When corundum-type rhodium(III) oxide(0001) surface (t_film = 14.0 Å) is calculated with MACE-MPA-0 (machine-learned potential), the γ_surf is 0.80 J/m2.
When ordered RuP₀.₅As₀.₅(010) surface (space group Pmc2₁) (t_film = 6.5 Å) is calculated with PBEsol, the DOS near EF (about ±0.2 eV) is 0.581 states/eV per atom.